DFT results

reaction TiCpCl3* → TiCl3* + (Cp)* on Si/Ti-terminated Ti5Si3(0001) by rev-vdW-DF2 (remark: the program warned about an electronic state; it probably has a faster way to split; the saddle is mainly another motion than the bond's breaking) -> stretched Ti-C bond length in the TS geometry (bond breaking) 2.25 Å, magnitude of the imaginary frequency at the transition state in the rigid-slab approximation 101 cm^-1, net adsorbate charge at the transition state from Bader analysis -0.89 e, E<sub>ZPE</sub>(TS) − E<sub>ZPE</sub>(IS) -0.09 eV